{"formula": "ordered SrAuSb0.5As0.5", "sg": "P-6m2, no. 187", "xc": "r2SCAN+rVV10", "PDOS(EF) of strontium 4d orbitals per eV per atom of Sr": 0.029, "PDOS(EF) of gold 5d orbitals per eV per atom of Au": 0.023, "PDOS(EF) of antimony 5s orbitals per eV per atom of Sb": 0.010, "PDOS(EF) of antimony 5p orbitals per eV per atom of Sb": 0.098, "PDOS(EF) of arsenic 4s orbitals per eV per atom of As": 0.012, "PDOS(EF) of arsenic 4p orbitals per eV per atom of As": 0.060}
{"formula": "Cr2La2SrO7", "sg": "I4/mmm, no. 139", "xc": "r2SCAN+U", "nearest-neighbour bond length d(Cr–O) [angstrom]": 1.93, "nearest-neighbour bond length d(La–O) [angstrom]": 2.39, "nearest-neighbour bond length d(Sr–O) [angstrom]": 2.75}
{"formula": "CeRb3Br6", "sg": "P2_1/c, no. 14", "xc": "r2SCAN+U", "net spin moment [μB/atom]": 0.10}
{"formula": "AlIn2Sc5", "sg": "I4/mmm, no. 139", "xc": "DFT-r2SCAN", "net spin moment [μB/atom]": 0.43}